- VTa<sub>2</sub>C<sub>2</sub>(11-20) surface in R-3m, No. 166, 9.2 Å slab: r2SCAN+SOC (remark: doubtful: it includes the strain energy of another functional's geometry) surface energy 3.57 J/m2
- MnSr<sub>2</sub>O<sub>3</sub>F(100) surface in P4/nmm, No. 129, 9.5 Å slab: HSE06 (remark: not the ground state; doubtful: it includes the strain energy of another functional's geometry) surface energy 0.81 J/m2